Calculated properties

Crystal  Symmetry  Case  Theory  Remark  Orientationally averaged κ_ph at room temperature from the BTE with HSE06 force constants [W/m·K]  Lattice contribution to the thermal conductivity at room temperature, minimized over direction (Boltzmann equation, HSE06 hybrid functional) [W/m·K]  Lattice thermal conductivity anisotropy ratio κ_max/κ_min at room temperature (BTE, HSE06)  κ_l,avg (HSE06, T = 300 K, grain size 20 nm) [W/m·K]
Zn₂NiSeO₆  R3  temperature: 300, grain: 20  Boltzmann equation in the hybrid HSE06  without scattering by spins  5.26  4.44  1.27  2.34